Simulation summary

With ωB97X-D3(BJ), we obtain for the gas-phase protolysis ReF6 + N2H4 → Re(NH2NH)F5 + HF (remark: spin-contaminated) a distance between the newly bonded Re and N atoms in the first product of 2.01 Å, a first-product Mayer bond order for the newly created Re–N bond of 0.96 and a Re Hirshfeld charge (first product) of 0.72 e.